Simulation summary

Within r2SCAN, Cu<sub>5</sub>Zn<sub>5</sub>Ga<sub>2</sub> (R-3m) is found to have a plasma energy ħω_p of 7.25 eV, a root-mean-square Fermi velocity of 11.6 ×10⁵ m/s, a ρ·λ of 11.1 ×10⁻¹⁶ Ω m², a minimum plasma frequency of 6.06 eV, a maximum Drude plasma frequency of 7.78 eV and a figure of merit ρλ along the optimal transport axis of 9.71 ×10⁻¹⁶ Ω m².